Calculated properties

r²SCAN run on CeMgZr₃N₆ (P2₁/m), (010) face (remark: may be polar) finished: surface energy γ = 1.75 J m-2
r2SCAN+U+rVV10 run on NaNiCoO₄ (C2/m), (001) face, spin-paired calculation (remark: may be polar) finished: surface energy γ = 0.68 J m-2
r²SCAN run on MoO3 (P63cm), (10-10) surface (remark: may be polar) finished: surface energy γ = 1.59 J m-2
r²SCAN run on Mo₂N₃ (Cm), (112̄) face finished: surface energy γ = 1.99 J m-2
r2SCAN+U+rVV10 run on La2CuO4 (Cmce), (001) surface finished: surface energy γ = 1.22 J m-2
r²SCAN run on Be₂PCl (Pna2₁), (210) face (remark: perhaps lowered by a distortion) finished: surface energy γ = 0.53 J m-2
r²SCAN run on MgRhGa₂ (Cmcm), (110) face finished: surface energy γ = 1.21 J m-2
GGA-PBEsol run on Na7O2(PO4) (Cc), (111) surface finished: surface energy γ = 0.41 J m-2
r²SCAN run on Mg3Ni3Al2 (R-3m), (10-10) surface, no spin finished: surface energy γ = 1.51 J m-2
r²SCAN run on YF₃ (P3̄c1), (101̄0) face finished: surface energy γ = 0.80 J m-2
r²SCAN run on Ti₂AlGeSi₂ (Amm2), (111) face finished: surface energy γ = 1.68 J m-2
r²SCAN run on Ac₂Te₂O₇ (Fd3̄m), (111) face (remark: perhaps lowered by a distortion) finished: surface energy γ = 0.21 J m-2